Simulation summary

[HSE06] β-Ga2O3 [C2/m], In on Ga's site next to Zn on Ga's site, charge 0, spin 1/2, on the Ga site with 4 O at a mean 1.84 Å and the Ga site with 6 O at a mean 2.00 Å, about Cs symmetry, nucleus: Ga with 6 O at 1.92 to 2.08 Å, 2.05 Å from the atom with the most spin, mean of 2 alike (remark: the isotropic part lacks core polarization): ⁶⁹Ga isotropic hyperfine coupling = -50.8 MHz, axial hyperfine coupling constant b of ⁶⁹Ga (with A∥ = a + 2b) = -0.64 MHz
[ωB97M-V/C-PCM//B3LYP-D4 with no outer waters] reaction of [TaO(OH)3(H2O)2] with C6H13NO4 in water to give [Ta(C6H10NO4)(OH)2(H2O)] and 3 H2O, ligand, in any protonation state: bicinate (remark: not checked against measurements, and ωB97M-V/SMD's mean absolute error on binding constants is 9.3 log units): log Keq at 25 °C = 16.1